Formula & Symmetry & System & experiment & Functional & Remark & Result \\
\hline
NaY(PO$_{4}$)F & C2/m & p-type conduction & - & HSE06 + spin-orbit coupling & The holes are so heavy that they may hop rather than move in bands, which the calculation assumes & (PF/τ)_max (300 K) 16 ×10¹⁰ W/(m K² s); (PF/τ)_max (600 K) 17 ×10¹⁰ W/(m K² s); (PF/τ)_max (900 K) 17 ×10¹⁰ W/(m K² s) \\
Ca$_{3}$C$_{3}$S & Cm & - & - & r2SCAN & - & nearest-neighbour spacing d(C–C) 1.33 Å; shortest Ca–C distance 2.46 Å; shortest Ca–S distance 2.71 Å \\
GaGeAsS & P3m1 & - & - & r2SCAN and r2SCAN+rVV10 & signs depend on the cell's orientation & electronic EO coefficient r$_{33}$^el -0.90 pm/V; electronic EO coefficient r$_{51}$^el -0.73 pm/V; electronic EO coefficient r$_{13}$^el -0.52 pm/V; electronic EO coefficient r$_{22}$^el -0.66 pm/V \\
Y$_{2}$Se$_{2}$S & Cmcm & - & - & r2SCAN + spin-orbit coupling & The undoped crystal's own electrons and holes change the coefficient by 10 μV/K or more up to 10¹⁸ per cm³ at 900 K, and the second set's often at heavier doping and lower temperature too. Those values hang on the gap, and on giving electrons and holes the same relaxation time. r2SCAN usually makes a gap too narrow. HSE06 gives these bands a gap of 1.27 eV & Seebeck coefficient S of the undoped material at 600 K -36 μV/K; Seebeck coefficient S of the undoped material at 900 K -52 μV/K \\
CaSc$_{2}$HfO$_{6}$ & R3 & - & - & r2SCAN & - & highest infrared-active longitudinal optical mode frequency 705 cm^-1 \\
Sr2MnWO6 & No. 14 & at 600 K & - & r2SCAN+U & - & lattice thermal conductivity 1.7 W/(m·K); lattice contribution to thermal conductivity in the isotopically pure limit 1.7 W/(m·K); κ$_{L}$ at 100 nm grain size 1.5 W/(m·K); lattice heat diffusivity 0.58 mm²/s; C$_{V}$ 3.00 MJ/(m³ K); anharmonic phonon line width in % of frequency (heat-capacity-weighted average) 7.6 \\
Li2ZnGeS4 & Pc & at 600 K & - & r2SCAN & - & phonon frequency at which cumulative κ$_{lat}$ reaches 50% of the total 45 cm^-1; phonon frequency at which cumulative κ$_{lat}$ reaches 90% of the total 81 cm^-1 \\
chalcopyrite BeGeAs$_{2}$ & - & - & - & r2SCAN & signs depend on the cell's orientation & ionic contribution to the Pockels coefficient r$_{63}$ 0.25 pm/V; ionic contribution to the Pockels coefficient r$_{41}$ 0.42 pm/V \\
BeS & P6$_{3}$mc & - & - & r2SCAN & - & F$_{vib}$ including zero-point energy at 50 K 75 meV atom⁻¹; F$_{vib}$ including zero-point energy at 100 K 75 meV atom⁻¹; F$_{vib}$ including zero-point energy at 200 K 69 meV atom⁻¹; F$_{vib}$ including zero-point energy at 298 K 57 meV atom⁻¹; F$_{vib}$ including zero-point energy at 600 K -14 meV atom⁻¹; F$_{vib}$ including zero-point energy at 1000 K -162 meV atom⁻¹ \\
SrCaCrF7 & Pnma & - & - & r2SCAN+U & - & F$_{vib}$ including zero-point energy at 50 K 50 meV atom⁻¹; F$_{vib}$ including zero-point energy at 100 K 48 meV atom⁻¹; F$_{vib}$ including zero-point energy at 200 K 35 meV atom⁻¹; F$_{vib}$ including zero-point energy at 298 K 14 meV atom⁻¹; F$_{vib}$ including zero-point energy at 600 K -91 meV atom⁻¹; F$_{vib}$ including zero-point energy at 1000 K -287 meV atom⁻¹ \\
Sr$_{3}$AlAs$_{3}$ & Cmce & - & - & r2SCAN + spin-orbit coupling & The undoped crystal's own electrons and holes change the coefficient by 10 μV/K or more up to 10¹⁸ per cm³ at 900 K, and the second set's often at heavier doping and lower temperature too. Those values hang on the gap, and on giving electrons and holes the same relaxation time. r2SCAN usually makes a gap too narrow. HSE06 gives these bands a gap of 1.52 eV & thermopower S (undoped, a direction, 600 K) -595 μV/K; thermopower S (undoped, a direction, 900 K) -470 μV/K; thermoelectric power of the undoped crystal parallel to the b axis at 600 K -506 μV/K; thermoelectric power of the undoped crystal parallel to the b axis at 900 K -385 μV/K; intrinsic Seebeck coefficient along the c axis at 600 K -334 μV/K; intrinsic Seebeck coefficient along the c axis at 900 K -390 μV/K \\
Mg(NO$_{3}$)$_{2}$·2H$_{2}$O & P2$_{1}$/c & - & - & r2SCAN+rVV10 & - & mean Mg on-site force constant 177 N/m; mean N on-site force constant 968 N/m; mean H on-site force constant 282 N/m; mean O on-site force constant 450 N/m \\
LaIn$_{3}$S$_{6}$ & P2$_{1}$/m & - & LaIn3S6 (orthorhombic, Pbam): density 4.1 g/cm³ (directly measured density) & r2SCAN & - & formation energy relative to the convex hull 31 meV atom⁻¹; E$_{coh}$ per atom 4.07 eV per atom; ρ$_{calc}$ 4.96 g/cm^3 \\
La2IrAu3Ge4 & P4mm & - & - & r2SCAN & - & temperature coefficient of resistivity at 300 K 0.35 % per K; 77 K resistivity 5.8 uOhm cm; 300 K resistivity of a 8 nm line along the most conductive of the three axes 39 uOhm cm; current-weighted electron mean free path at 300 K 6.8 nm; τ$_{Drude}$ (300 K) 8.9 fs; electronic thermal conductivity from the Wiedemann–Franz law at 300 K 26 W/(m·K) \\
Sr$_{6}$BiAlB$_{6}$O$_{18}$ & R$\bar{3}$ & - & - & r2SCAN & without LO-TO splitting & highest optical phonon frequency at Γ 1343 cm^-1 \\
TlSbTe$_{2}$ & R$\bar{3}$m & - & - & r2SCAN+rVV10 & - & mean Tl on-site force constant 26 N/m; mean Sb on-site force constant 51 N/m; mean Te on-site force constant 58 N/m \\